First-principles data

Calculations on the (110) face of rock salt ScS (Fm-3m, cubic) (7.3 Å film) with LDA (remark: doubtful: it includes the strain energy of another functional's geometry) yield a surface energy per unit area of 1.3 J m-2.

Calculations on the (001) face of baddeleyite-type HfO<sub>2</sub> (5.2 Å film) with optB88-vdW yield a surface energy per unit area of 1.7 J m-2.

Calculations on the (100) face of Co<sub>3</sub>Al<sub>8</sub> (C2/m, monoclinic) (12.1 Å film) with PET-OMat-S (machine-learned potential) yield a surface energy per unit area of 0.9 J m-2.

Calculations on the (110) surface of rock-salt ScN (Fm-3m) (11.1 Å film) with LDA (remark: doubtful: it includes the strain energy of another functional's geometry) yield a surface energy per unit area of 3.2 J m-2.

With MACE-MPA-0 (machine-learned potential), we obtain for the (010) surface of HfWO4 (Cmmm) (10.4 Å film) a surface energy per unit area of 1.0 J m-2.

With PBEsol, we obtain for the (110) face of cubic GaAs (12.1 Å film) a surface energy per unit area of 0.7 J m-2. Experimentally, the (110) surface of GaAs (F-43m) has a surface energy of 0.76 J/m² (single crystal, (110) face, double cantilever beam).

Calculations on the (001) face of epsilon-Ag<sub>3</sub>Sn (Pmmn, orthorhombic) (10.5 Å film) with MACE-MPA-0 (machine-learned potential) yield a surface energy per unit area of 0.5 J m-2.

With PBE, we obtain for the (001) face of HfTa<sub>2</sub>C<sub>3</sub> (I4/mmm, tetragonal) (20.2 Å film) (remark: doubtful: it includes the strain energy of another functional's geometry) a surface energy per unit area of 1.7 J m-2.

With PBEsol, we obtain for the (001) face of Pt2Mo-type VNi<sub>2</sub> (3.8 Å film) a surface energy per unit area of 3.1 J m-2.

With WC, we obtain for the (001) face of α-cristobalite GeO<sub>2</sub> (P4<sub>1</sub>2<sub>1</sub>2, tetragonal) (18.0 Å film) (remark: doubtful: it includes the strain energy of another functional's geometry) a surface energy per unit area of 1.6 J m-2.

With RPBE, we obtain for the (001) face of TiGeSi (C2/c, monoclinic) (6.5 Å film) (remark: doubtful: it includes the strain energy of another functional's geometry) a surface energy per unit area of 1.5 J m-2.

With r2SCAN, we obtain for the (11-20) face of VGe<sub>2</sub>Sb (R3m, rhombohedral) (3.6 Å film) a surface energy per unit area of 0.7 J m-2.

Calculations on Sn3SSeTe(11-20) (P3m1, No. 156) (8.5 Å slab) with PBEsol yield a surface energy per unit area of 0.3 J m-2.

Calculations on the (10-10) face of Mg<sub>3</sub>Cd<sub>3</sub>S<sub>3</sub>Te<sub>2</sub>Se (P31m, trigonal) (13.0 Å film) with RPBE (remark: doubtful: it includes the strain energy of another functional's geometry) yield a surface energy per unit area of 0.2 J m-2.

Calculations on the (11-20) surface of wurtzite MgTe (P63mc) (9.2 Å film) with PBE yield a surface energy per unit area of 0.3 J m-2.

With PET-OMAD-S (machine-learned potential), we obtain for the (101) face of Cu<sub>2</sub>TlSe<sub>2</sub> (I4/mmm, tetragonal) (11.0 Å film) a surface energy per unit area of 0.4 J m-2.